Computed values

Calculations on Tl₃P₁₁ (Cm) with HSE06 yield an absolute Raman efficiency of the dominant line in the 150 to 450 cm⁻¹ window at the HSE06 level of 2112.1 10⁻⁹ per cm and steradian, a sum of HSE06 scattering efficiencies of all Raman peaks from 150 to 450 cm⁻¹ excluding longitudinal optical phonons of 7319.7 10⁻⁹ per cm and steradian and an integrated intensity of the strongest Raman peak between 150 and 450 cm⁻¹ relative to the whole spectrum (HSE06) of 15 %.